When tetragonal Co2Pt2NiAl (P4mm) is calculated with MACE-MPA-0 (machine-learned potential), the formation enthalpy is -0.25 eV per atom.
We ran r²SCAN+rVV10 on tetragonal TiZrGe (P4/nmm) (in the unit cell of TiVGe) (remark: doubtful: the average over energy may be far from the value at the Fermi level itself, and can even change the other way) and found that its mean density of states in a window of roughly ±0.2 eV centred on EF is 0.528 states/eV per atom.
When hexagonal TaNiSb (P6_3/mmc) is calculated with DFT-PBEsol, the arithmetic mean of the Voigt and Reuss shear moduli is 46.42 GPa, the Young's modulus E in the Hill approximation is 128.4 GPa, the direction-averaged Drude plasma frequency is 3.446 eV, the Drude ħω_p (ab-plane component) is 3.467 eV, the bulk resistivity × MFP, directional mean is 14.21 10⁻¹⁶ Ω m² and the ab-plane ρ × λ is 13.78 10⁻¹⁶ Ω m².
When CaLaRhCo (Amm2) is calculated with PBEsol+SOC, the net magnetic moment μ is 0.17 μB per atom.
When Ba3Ag2Cd2As4 (P-3m1) is calculated with DFT-HSE06, the elastic modulus C13 is 25.13 GPa, the elastic modulus C33 is 75.21 GPa, the elastic modulus C44 is 27.79 GPa, the VRH Poisson's ratio is 0.234, the polycrystalline longitudinal sound velocity is 3.811 km/s and the transverse sound velocity vt of the polycrystalline aggregate is 2.247 km/s.
When hexagonal Hf3Sn (P6_3/mmc) is calculated with DFT-HSE06, the mean atomic volume is 21.6 Å³ per atom.
We ran mBEEF on orthorhombic InGaS2 (Pmn2_1) (remark: doubtful: it includes the strain energy of another functional's geometry) and found that its formation enthalpy is -0.56 eV per atom.
We ran DFT-r2SCAN on Heusler HfPd2Sn (Fm-3m) (+1.6% biaxial strain in the (001) plane) and found that its mean density of states in a window of roughly ±0.2 eV centred on EF is 0.368 states/eV per atom, its avg. Fermi velocity vF is 5.453 10⁵ m/s, its E(ε) − E(0) is -0.822 meV per atom and its mean in-plane normal stress in the tension-positive convention is -0.232 GPa.
We ran PET-OMAD-S (machine-learned potential) on Sn2PbSiO8 (Cmm2) and found that its mean atomic volume is 11.4 Å³ per atom.
We ran PET-OMat-S (machine-learned potential) on trigonal Tl4Bi (P-3m1) (remark: without LO-TO splitting) and found that its maximum zone-center phonon frequency (no LO-TO splitting) is 79 cm⁻¹.
We ran DD-r²SCANH on monoclinic Sc4SiO8 (C2/m) and found that its theoretical Eg is 6.43 eV.
We ran DFT-PBEsol on trigonal GaAl5PAs5 (P3m1) ((0001)-plane biaxial strain: +1.2%) (remark: doubtful) and found that its low-frequency dielectric constant is 12.1.